crystal; symmetry; system; theory; electron effective mass m* [mₑ]
orthorhombic ordered Mg0.25Zn0.75O; Amm2; -1% uniaxial strain along [100]; PBEsol; 0.22